- P2Se3 [P-3m1]: rev-vdW-DF2 lowest q = 0 optical phonon frequency ν$_{opt}$ (minus sign if imaginary) 31.90 cm^-1
- Zr$_{3}$MoIr$_{2}$ [Cmmm, no. 65]: HSE06 hybrid DFT Debye temperature from elastic constants 343.7 K